First-principles data

## tantalum molybdenum chromium carbide (TaMoCr$_2$C$_2$) (space group Pm, no. 6)
r²SCAN results
ΔE$_f$: -0.15 eV/atom

## cobalt tin hydride (CoSnH$_6$) (space group R$\bar{3}$, no. 148)
N12 results
ΔE$_f$: 0.35 eV/atom

## strontium vanadium fluoride (SrVF$_6$) (space group R$\bar{3}$m, no. 166)
GGA-PBEsol results
ΔE$_f$: -3.28 eV/atom

## InSbSe$_2$ (space group R3m, no. 160)
RPA@r²SCAN results
ΔE$_f$: -0.28 eV/atom

## Hf-Cu-Zn compound HfCu$_4$Zn (space group F$\bar{4}$3m, no. 216)
PET-OMat-S (machine-learned potential) results
ΔE$_f$: -0.14 eV/atom

## Sc-Rh-Ni-Sn compound ScRhNiSn (space group F$\bar{4}$3m, no. 216)
GGA-PBEsol results
ΔE$_f$: -0.72 eV/atom

## tantalum titanium phosphide (TaTiP) (space group Pnma, no. 62)
PET-OMat-S (machine-learned potential) results
ΔE$_f$: -0.93 eV/atom

## YLuSi$_2$O$_7$ (space group C2, no. 5)
BLYP results
remark: doubtful: it includes the strain energy of another functional's geometry
ΔE$_f$: -3.27 eV/atom

## lead bismuth oxide (PbBi$_2$O$_6$) (space group P$\bar{3}$1m, no. 162)
rSCAN results
remark: doubtful: it includes the strain energy of another functional's geometry
ΔE$_f$: -1.03 eV/atom

## Cr6Fe8Ni8As7 (space group I-42m)
GGA-PBE results
ΔE$_f$: -0.03 eV/atom

## Ag-Sn-Pb compound Ag$_2$Sn$_3$Pb (space group Pn$\bar{3}$m, no. 224)
r²SCAN results
ΔE$_f$: 0.14 eV/atom

## MgCd$_5$S$_3$Te$_3$ (space group P3m1, no. 156)
HSE results
remark: doubtful: it includes the strain energy of another functional's geometry
ΔE$_f$: -0.71 eV/atom